We ran r²SCAN on a (11-21)-oriented surface of Ti₂Cr₃Si (space group #194) (spin-paired calculation) and found that its surface energy σ is 2.80 J m⁻².
When a (010)-oriented surface of η6-Cu₅Sn₄ (space group #5) is calculated with r²SCAN, the surface energy σ is 0.83 J m⁻².
We ran r²SCAN+rVV10 on a (-121)-oriented surface of Hg₇PtIn₃₂Se₂₄ (space group #1) and found that its surface energy σ is 0.42 J m⁻².
We ran r²SCAN+rVV10 on a (100)-oriented surface of ordered In₀.₁₂₅Ga₀.₈₇₅Sb (space group #216) and found that its surface energy σ is 0.81 J m⁻².
We ran r²SCAN on a (110)-oriented surface of OsBe₇Ge₈As₁₆ (space group #1) and found that its surface energy σ is 0.78 J m⁻².
When a (102)-oriented surface of Mg₈Ga₁₆Si₇CAs₃₂ (space group #121) is calculated with r²SCAN, the surface energy σ is 0.87 J m⁻².
When a (11-24)-oriented surface of B82-Zr₂Al (space group #194) is calculated with r²SCAN+rVV10, the surface energy σ is 2.09 J m⁻².
We ran r²SCAN on a (101)-oriented surface of Y₁₂Bi₃AsO₂₈ (space group #12) and found that its surface energy σ is 0.98 J m⁻².